Simulation summary

Crystal  Symmetry  System  Theory  Remark  Result
TaN  P-6m2  WC-type structure, in uniaxial strain normal to (0001), lateral lattice held  PBEsol  not checked against measurements; in r2SCAN an instability sets in before the peak  uniaxial-strain ideal strength σ_ideal at the first Cauchy stress maximum 113.5 GPa; engineering strain corresponding to the ideal tensile strength 33 %
amorphous indium gallium zinc oxide with an atomic ratio of In:Ga:Zn = 4:2:3  -  O atom (bonded to 1 Ga and 3 Zn; 3.51 Å from the defect) at interstitial H (charge -1; as a hydroxyl; nearest metals Zn at 2.4 Å, Zn at 2.4 Å, Ga at 2.5 Å, Zn at 2.6 Å and Ga at 2.8 Å)  LAK on r2SCAN geometries  such values missed their lab check; a learned potential made the glass; it may ionize in a larger cell; metals trap two of the electrons, and in HSE06 such forms are almost never as stable as charge +1  ¹⁷O NMR quadrupolar coupling parameter C_Q 3.45 MHz
clean (111) surface of rhodium  -  C atom (in C4MoO4; bonded to O and Mo; one of 2 alike) of reacted Mo(CO)6 (split into C4MoO4 (on Rh) and 2 × CO (on Rh)), adsorbate coverage of 1.01 per nm²  PBEsol ΔSCF on r2SCAN+rVV10 geometries  its lab check passed, but had no case like this; other products may be lower  C 1s core-level binding energy (CLBE, Fermi-level reference, aligned to one measured peak) 285.17 eV
quartz (silicon(IV) oxide)  P3₂21  N interstitial (Nᵢ), charge -2, spin 1/2, about C1 symmetry, nucleus: Si with 4 O at 1.68 to 1.74 Å and 1 N at 1.76 Å, 1.76 Å from the atom with the most spin  HSE06  this charge is never the stable one; the isotropic part lacks core polarization  smallest-magnitude principal value of the ²⁹Si hyperfine tensor 29.2 MHz; ²⁹Si A-tensor principal component of second-largest magnitude 38.8 MHz; ²⁹Si principal hyperfine coupling constant of largest magnitude 40.1 MHz